Computed values

crystal & space group & case & functional & result \\
\hline
wurtzite ZnO & P63mc & Mn on Zn's site, charge +1, spin 2, about Cs symmetry & PBEsol on HSE06 geometries & spin population summed over all Mn atoms 3.58 electrons; spin population summed over all O atoms 0.35 electrons; spin population summed over all Zn atoms 0.08 electrons \\
β-silicon nitride & - & substitutional manganese impurity at the silicon site (MnSi), q = 0, S = 3/2, approximate Cs symmetry & HSE06 & spin population summed over all Mn atoms 2.81 electrons; spin population summed over all N atoms 0.10 electrons; spin population summed over all Si atoms 0.08 electrons \\
silicon & - & substitutional manganese (MnSi), q = -2, S = 5/2, approximately Td symmetry & PBEsol on HSE06 geometries & spin population summed over all Mn atoms 3.79 electrons; spin population summed over all Si atoms 1.21 electrons \\